Computed values

1. cubic HHoO (space group F4̄3m): BEEF-vdW calculated bandgap 0.99 eV